Calculated properties

pseudobrookite-type Sc<sub>2</sub>TiO<sub>5</sub>, (001) face, 10.0 Å film by HSE06 hybrid DFT => IP 8.39 eV
gamma-MnO2 (C2/m), (001) surface, 15.0 Å film by HSE06 hybrid DFT (remark: not the ground state) => IP 8.49 eV
ordered CdSe<sub>0.8</sub>Te<sub>0.2</sub> (I-4), (100) face, 9.7 Å film by HSE03 => IP 5.88 eV
RbScS<sub>2</sub> (R-3m), (11-20) face, 11.4 Å film by WC => IP 4.01 eV